Calculated properties

formula  system  theory  remark  segregation energy ΔE_seg from a bulk Mo substitutional site (negative if bound) [eV]
sigma-9 (114)[1-10] symmetric tilt grain boundary in bcc Mo containing Nb  solute swapped for a Mo atom 1.9 Å from the plane of the boundary, one per 0.84 nm² of boundary area  DFT-r2SCAN  this method missed its lab check  0.10